First-principles data

compound & symmetry & case & theory & remark & result \\
\hline
bare Ru(0001) & - & band of the twist of CH2 bonded to C and three Ru (mixed with the rock of CH3 bonded to C; one mode per cell) at the reacting site before the step Et* → CH2=CH2* + H* (earlier: Et is adsorbed alone), 1.0 nm² cell & r²SCAN+rVV10 & - & relative contribution of the named vibration to the band 75 % \\
O vacancy near the nitrided SiO$_2$/4H-SiC interface (polar faces) & - & 2.1 Å into the amorphous SiO2 from interface 1, the Si face, (0001), of 4H-SiC against nitrided SiO2, total charge +1, reaction: Si-H-Si → Si-Si + H on a nearby anion & HISS + transition-state theory with a kT/h prefactor & one path at one site in one model; not checked against measurements & log10 of the zero-point-energy-corrected forward reaction frequency in Hz (s⁻¹) at 125 °C -23.3; log10 of the zero-point-energy-corrected forward reaction frequency in Hz (s⁻¹) at 400 °C -8.3; common logarithm of the zero-point-corrected back-reaction rate in s⁻¹ at 125 °C -2.6; common logarithm of the zero-point-corrected back-reaction rate in s⁻¹ at 400 °C 3.9 \\
rutile SnO$_2$ & P4$_2$/mnm & substitutional Cr impurity at the Sn site ($\mathrm{Cr_{Sn}}$), charge +1, spin 1/2, about D2h symmetry, nucleus: Sn with 6 O at 2.05 to 2.15 Å, 3.69 Å from the atom with the most spin, mean of 4 alike & HSE & the ground state is unsure; the isotropic part lacks core polarization & a$_{iso}$(¹¹⁹Sn) -53.9 MHz; anisotropic part (A∥ − a)/2 of the ¹¹⁹Sn hyperfine interaction -1.75 MHz \\
a bilayer of α-In2Se3-type Al2Te3 (fourfold side up) on α-In2Se3-type Al2Te3 (fourfold side down) sliding from AbBcA BcAaB to AbBcA CaBbC stacking & - & sites lettered from the bottom, anions in capitals & DFT-LDA & not checked against measurements; the LDA lacks long-range dispersion & interlayer binding energy (in AbBcA BcAaB stacking) 11.13 meV/Å² \\
reaction Ni(acac)2* → Ni(CH3C(O)CHC(CH2)O)(acac)* + H* on Ni/Si-terminated NiSi(111) precovered with 5.2 Cl per nm² & - & 1.54 nm² cell, acac: acetylacetonate & harmonic transition-state theory on optB88-vdW//rev-vdW-DF2 & the same calculation in rev-vdW-DF2 missed its lab check on clean surfaces' barriers; the layer rearranges into a higher form than its reference, and a lower one may exist; the search may have missed a lower arrangement of the layer; any barrier to entering the layer is left out; may be too fast, as any rise to the separated fragments isn't counted & log10 γ (reaction probability per gas-phase collision with the surface, no blocking by the layer, 300 °C) -6.6 \\
bare RuO$_2$(110) surface & - & ordered monolayer of the sulfonic acid C12H26O3S (R-SO3H → RSO3* + H*, R = dodecyl, H* on a surface anion), molecules packed at 2.55 per nm², 1 to a cell & r²SCAN+rVV10 on rev-vdW-DF2 geometries & this kind of calculation missed its lab check; r2SCAN+rVV10's magnetism here may be an artefact; such changes were mostly too negative; without spin, though the layer may be magnetic & work function shift relative to the uncoated surface -1.00 eV \\
amorphous LaAlO3 & - & one N2 molecule, at one cell's bottleneck, in a ring of 2 Al, 2 La and 4 O atoms, centred 1.54 Å from the nearest atom of the undisturbed glass, closest contact N to O 2.32 Å & rev-vdW-DF2 on r²SCAN+rVV10 geometries & not checked against measurements; a learned potential made the glass; bonds of the glass change; a lower path may be missing & permeation barrier (highest point on the lowest-barrier path through the glass, relative to the free gas) 3.13 eV; bottleneck energy of the easiest diffusion path through the glass, relative to the most stable site 2.39 eV \\
vacant Ge site near the interface between a SiO$_2$ layer and the underlying Si$_{0.5}$Ge$_{0.5}$(001) held at the in-plane lattice constant of Si & - & 3.7 angstroms inside the Si$_{0.5}$Ge$_{0.5}$ from interface 1, at a site with 1 Ge and 3 Si bonds & TASK & one site in one model; the same calculation in HSE06 missed its lab check & 0/-1 trap level above the Si$_{0.5}$Ge$_{0.5}$ valence band edge 0.40 eV; -1/-2 trap level above the Si$_{0.5}$Ge$_{0.5}$ valence band edge 0.55 eV \\
aqueous oxidation of the Ge-Ge bond of GeH-Ge at a corner of a ten-atom cage cut from germanium and capped with H, as on a (111) face (a cluster model of germanium) by HO2⁻ & - & 1 M etchant, +3 explicit H2O, multi-step oxidation & LC-ωPBE-D3(BJ)/SMD//B3LYP-D4 & this method missed its lab check; ωB97M-V's barriers for Ge and SiGe are far above those from measured etch rates & Δ‡G at 25 °C (greatest increase from the reactants or any preceding local minimum) 148.4 kJ/mol; log₁₀(k$_{TST}$/s⁻¹) per bond (25 °C, [etchant] = 1 M) -13.2 \\
o-HfO$_2$ & Pca2$_1$ & substitutional Ta impurity at the Hf site paired with a substitutional Sc impurity at the Hf site ($\mathrm{Ta_{Hf}}$–$\mathrm{Sc_{Hf}}$), charge -1, spin 1/2, about C1 symmetry, nucleus: Ta with 7 O at 1.98 to 2.33 Å, part of the defect and with the most spin & PBEsol on HSE06 geometries & transition-metal guests' couplings missed their lab check; much of the isotropic part may be the PAW potential's error; the PAW potential made test molecules' isotropic parts too large; the electron may be partly the host's own; the orbital term is left out, and may be large; the isotropic part lacks core polarization & isotropic hyperfine coupling constant of ¹⁸¹Ta -261 MHz \\
Rh & Fm-3m & solute Co on the (111) surface, unreconstructed, with the B step (close-packed, with a triangular microfacet), on the vicinal (332) surface with terraces 12.3 Å wide, one Co per 8.0 Å of step, with Co as an adatom on the terrace, in an hcp hollow & GGA-PBEsol & - & magnetic moment on the Co atom 2.0 Bohr magnetons \\
product complex of the gas-phase protolysis TaH2Cp2I + HI → TaHCp2I2 + H2 & - & S = 0 & ωB97X-D3(BJ) & - & hydrogen–hydrogen distance for the bond formed by the reaction 0.76 Å; MBO(H–H) for the bond made in the reaction 0.98 \\
HfN & Fm-3m & Bi migration by the vacancy mechanism, on Hf's site, paired with a vacancy of Hf & PBEsol on r²SCAN geometries & not checked against measurements & E$_b$(solute–vacancy), with E$_b$ > 0 for attraction 0.32 eV \\
surface reaction SiF$_4$* → SiF$_3$* + F* on CsCl-type RuSi (110), Ru/Si-terminated, carrying 12.3 F per nm² beforehand & - & cell cross-section 0.97 nm^2 & RPBE//rev-vdW-DF2 & the layer has a lower arrangement that the search missed; the surface itself rearranges; counts from the reactant's rearranged layer; may include a further rebuilding of the surface & TS energy vs. gas-phase reactant 3.00 eV \\
reaction H2* → 2 H* on Si-terminated tetragonal WSi2(112) precovered with 4.8 CH per nm² & - & cell cross-section 1.24 nm^2 & r²SCAN+rVV10//rev-vdW-DF2 & the same calculation in rev-vdW-DF2 missed its lab check on clean surfaces' barriers; the surface itself rearranges & activation energy from the adsorbed reactant 0.65 eV; reverse barrier height, E$_b$,rev, from products at infinite separation on the surface 2.18 eV; TS energy vs. gas-phase reactant 0.57 eV \\
the third transition state in the aqueous cleavage of the Si-N bond of SiF3-NHSiH3 (a cluster model of silicon nitride) by H3PO4 & - & no further explicit waters, etchant at 1 mol/L, associative path; at this point: Si-N breaks and H transfer & B3LYP-D4/C-PCM & - & Si–N distance to the leaving group 3.230 Å; magnitude of the imaginary wavenumber 135 1/cm \\
Hf$_{0.5}$Zr$_{0.5}$O$_2$ (polar orthorhombic, No. 29) doped with Mg and Ta on 3.12% and 6.25% of the cation sites respectively & - & σ = 0, one Zr$_{15}$Hf$_{14}$Ta$_2$MgO$_{64}$ SQS supercell, coherent polarization reversal with polar/spacer layer exchange & r²SCAN+rVV10 & - & average displacement of the anions with respect to the cations 0.564 Å; effective charge per anion over the polarization reversal path -1.97 e \\
Re & P6$_3$/mmc & freestanding 2.95-nm-thick (10$\bar{1}$1)-oriented thin film, thickness 28 atomic layers, two Re-terminated surfaces, each cut 0.35 Å above the underlying layer, T = 300 K, I ∥ [1$\bar{2}$10] & r²SCAN & not checked against measurements & ballistic conductance per unit width 35.4 G₀/nm; Sharvin conductance per unit cross section G$_{Sh}$/A 0.930 ×10¹⁵ S/m²; area-normalized ballistic conductance relative to bulk 0.837; ratio of electrical conductivity to that of the bulk for a common constant relaxation time 0.614 \\
4H-SiC & - & substitutional vanadium impurity at the Si site paired with a substitutional P impurity at the C site, 4H polytype, charge +1, spin 1/2, on the quasi-cubic site of C and the quasi-cubic site of Si, about Cs symmetry, nucleus: V with 4 C at 1.89 to 2.40 Å, 1 P at 2.31 Å and 1 Si at 2.63 Å, part of the defect and with the most spin & PBEsol on HSE06 geometries & not checked against measurements & C$_Q$(⁵¹V) 4.83 MHz \\
(CH$_3$)$_3$CNH$_2$* → CH$_3$C(CH$_2$)(CH$_3$)NH$_2$* + H* on Ir(111) precovered with 2.9 PF$_3$/nm² & - & cell cross-section 1.03 nm^2 & rev-vdW-DF2 & this method missed its lab check on clean surfaces' barriers & activation energy from the adsorbed reactant 0.84 eV; change in transition-state energy from the clean surface, with both energies relative to the gas 0.09 eV \\
iridium silicide IrSi & Pnma & Pt diffusing by the vacancy mechanism, Si-substitutional, in a pair with V_Si, axes chosen so that c > a > b & RPBE on r²SCAN geometries & the same calculation in r2SCAN missed its lab check; an upper bound & activation energy of diffusion at a fixed vacancy concentration 0.23 eV \\
(2×1) Si(100) with F on every dimer atom, one each & - & etch step (*Si)2(*SiF)CF + F(g) → (*Si)(*SiF)CF2 + *Si• (F• breaking the C-Si back bond, from the C side; C in place of the reacting Si atom), 1.18 nm^2 surface supercell & r²SCAN+rVV10 & not checked against measurements & product energy with respect to the separated reactants -2.16 eV \\
gas-phase proton-transfer reaction WCl$_6$ + CH$_3$CH$_2$OH → W(CH$_3$CH$_2$O)Cl$_5$ + HCl & - & - & PBE0-D3(BJ)//ωB97X-D3(BJ) (ωB97X-V for some structures) & the same calculation in ωB97M-V missed its lab check on activation energies; part of the path wasn't followed, so the barrier may be higher & singlet TS enthalpy relative to isolated reactants (T = 298 K) 62.4 kJ/mol \\
[VO(C$_2$H$_6$O$_7$P$_2$)(H$_2$O)$_3$] in aqueous solution & - & distorted octahedral, doublet, ligand bound by 2 phosphoryl O, protonated at alcohol O and phosphoryl O ×2; ligand, in any protonation state: 1-hydroxyethane-1,1-diphosphonate & B3LYP-D4/C-PCM with no outer waters & - & shortest phosphoryl O–V bond 1.945 Å; longest V–phosphoryl O bond length 1.956 Å; V–O$_{oxo}$ distance 1.586 Å; length of the shortest V–OH₂ bond 2.095 Å; longest V–OH2 bond length 2.342 Å \\